hexagonal beryllium tantalum vanadium phosphide Be2TaVP2 in #187 was studied in LDA, where its density of states within about 0.2 eV of the Fermi level equals 0.806 states/eV per atom, its spin polarisation near the Fermi level equals 8.84 % and its largest spin moment on one atom equals 0.159 μB.
tetragonal lead hafnium niobium oxide Pb2HfNbO6 in #123 was studied in GGA-PBEsol, where its density of states within about 0.2 eV of the Fermi level equals 0.364 states/eV per atom.
PtPd3Ge2Si2 in Pm (+4.5% shear strain between [010] and [001]) was studied in r²SCAN, where its density of states within about 0.2 eV of the Fermi level equals 0.244 states/eV per atom, its energy relative to the unstrained cell equals 7.530 meV/atom and its shear stress equals 3.370 GPa.
Within optB88-vdW, monoclinic Cd1 S1 Se1 Sn1 in #6 (+3% (001) biaxial strain, out-of-plane dimension fixed) is found to have a density of states within about 0.2 eV of the Fermi level of 0.035 states/eV per atom.
hexagonal Nb1 S2 Te2 W1 in #187 (+1.8% [11-20]/[1-100] shear strain) was studied in PBE+D3(BJ), where its density of states within about 0.2 eV of the Fermi level equals 0.661 states/eV per atom, its energy relative to the unstrained cell equals 0.658 meV/atom and its shear stress equals 0.694 GPa.
Ni2AsSb in P-6m2 (at 4 GPa) was studied in GGA-PBE, where its density of states within about 0.2 eV of the Fermi level equals 0.520 states/eV per atom and its mean Fermi velocity equals 5.872 10⁵ m/s.
Within LDA, trigonal ordered GeS1.5Se0.5 in #156 is found to have a density of states within about 0.2 eV of the Fermi level of 0.176 states/eV per atom.
Within r²SCAN, rocksalt HfN is found to have a density of states within about 0.2 eV of the Fermi level of 0.299 states/eV per atom and a mean Fermi velocity of 11.10 10⁵ m/s.
hexagonal hafnium bismuth antimonide Hf6BiSb in #187 was studied in rSCAN, where its density of states within about 0.2 eV of the Fermi level equals 1.158 states/eV per atom.
alpha-NiS (biaxial ε_∥ = +1.2%, (0001) plane) was studied in GGA-PBE, where its density of states within about 0.2 eV of the Fermi level equals 0.690 states/eV per atom, its mean Fermi velocity equals 3.307 10⁵ m/s, its energy relative to the unstrained cell equals 2.663 meV/atom and its mean in-plane stress, positive in tension equals 2.630 GPa.
trigonal C1 N1 Nb1 Ta1 in #156 (uniaxial strain ∥ [0001]: -0.75%) was studied in GGA-PBEsol, where its density of states within about 0.2 eV of the Fermi level equals 0.617 states/eV per atom, its mean Fermi velocity equals 3.741 10⁵ m/s, its energy relative to the unstrained cell equals 0.695 meV/atom and its uniaxial stress, positive in tension equals -1.617 GPa.
Within PBE+D3(BJ), trigonal Hg1 Pb1 S1 Te1 in #156 is found to have a density of states within about 0.2 eV of the Fermi level of 0.050 states/eV per atom.
rhombohedral Ca1 Ge2 Mg1 Si2 in #160 (uniaxial strain ∥ [1-100]: -1.5%) was studied in GGA-PBEsol, where its density of states within about 0.2 eV of the Fermi level equals 0.213 states/eV per atom, its energy relative to the unstrained cell equals 1.476 meV/atom and its uniaxial stress, positive in tension equals -1.504 GPa.
rocksalt LaTe (biaxial ε_∥ = +0.75%, (110) plane) was studied in GGA-PBE, where its density of states within about 0.2 eV of the Fermi level equals 0.743 states/eV per atom and its mean Fermi velocity equals 6.004 10⁵ m/s.
Within GGA-PBE, a 2D sheet of niobium selenide NbSe2 (in-plane ε_xx = ε_yy = -0.75%) is found to have a density of states within about 0.2 eV of the Fermi level of 0.895 states/eV per atom, an energy relative to the unstrained cell of 1.794 meV/atom and a mean in-plane stress, positive in tension of -0.934 N/m.
tetragonal intermetallic TiMoRu3Ni3 in #99 was studied in WC, where its density of states within about 0.2 eV of the Fermi level equals 0.787 states/eV per atom.